DFT results

| formula | symmetry | case | experiment | functional | remark | result |
|---|---|---|---|---|---|---|
| WMo | Cmmm | - | - | DFT (LDA) | doubtful: the k-mesh, or the interpolation on it, may be too coarse | density of states N(E) averaged over approximately EF ± 0.2 eV 0.565 states/eV per atom |
| VTaSe4 | P-6m2 | -2% biaxial strain in the (0001) plane | - | PBE+D3(BJ) | - | density of states N(E) averaged over approximately EF ± 0.2 eV 0.597 states/eV per atom; spin polarization near the Fermi level -12.90 %; maximum local spin moment 0.880 μ_B; strain energy per atom 10.52 meV per atom; mean biaxial stress (tension positive) -4.129 GPa |
| YAlPb | Cmcm, orthorhombic | - | - | TPSS | - | density of states N(E) averaged over approximately EF ± 0.2 eV 0.398 states/eV per atom |
| rock-salt HfN | Fm-3m, cubic | +2.25% (001) biaxial strain | - | DFT-PBE | - | density of states N(E) averaged over approximately EF ± 0.2 eV 0.324 states/eV per atom; mean magnitude of the group velocity on the Fermi surface 10.18 10⁵ m/s; strain energy per atom 22.06 meV per atom; mean biaxial stress (tension positive) 12.44 GPa |
| delta′-Ti2N | - | under biaxial strain of -1.5% in the (100) plane, other dimensions fixed | - | DFT (LDA) | - | density of states N(E) averaged over approximately EF ± 0.2 eV 0.436 states/eV per atom |
| BaSi | Cmcm, orthorhombic | - | - | DFT-r2SCAN | - | density of states N(E) averaged over approximately EF ± 0.2 eV 0.254 states/eV per atom; mean magnitude of the group velocity on the Fermi surface 3.223 10⁵ m/s |
| PtNi3Si4 | Pm, monoclinic | pressure: 5 GPa | - | DFT-PBE | - | density of states N(E) averaged over approximately EF ± 0.2 eV 0.286 states/eV per atom |
| Al | Fm-3m, cubic | - | shear modulus = 26 GPa (fcc), Young's modulus = 70 GPa (bulk), C11 = 106.8 GPa (fcc, single crystal), C12 = 61.3 GPa (cubic, single crystal, 298 K) | DFT-r2SCAN | - | density of states N(E) averaged over approximately EF ± 0.2 eV 0.348 states/eV per atom; mean magnitude of the group velocity on the Fermi surface 15.40 10⁵ m/s; G_VRH 45.90 GPa; E_VRH 118.3 GPa; elastic stiffness c11 146.3 GPa; elastic stiffness c12 66.84 GPa |